Simulation summary

* AlIn3Ga6P10 (P1): r²SCAN+D3(BJ) (remark: doubtful: it includes the strain energy of another functional's geometry) formation energy referenced to the Imm2 phases of In2Ga3P5 and Al2Ga3P5 0.275 meV/atom
* Sr2PdZn(11-20) (R3m), 4.4 Å film: DFT (PBEsol) surface formation energy 0.62 J m-2
* Mg3Y2Co2 (Cmmm), (100) surface, 9.3 Å film: r2SCAN meta-GGA (remark: doubtful: it includes the strain energy of another functional's geometry) surface formation energy 1.23 J m-2
* Pd2NiSn4 (R-3m): MACE-MPA-0 (machine-learned potential) polycrystalline shear modulus in the Voigt-Reuss-Hill approximation 26.82 GPa, Hill-averaged Young's modulus 72.67 GPa, C11 112.7 GPa, C12 73.27 GPa, C13 65.52 GPa, C33 118.0 GPa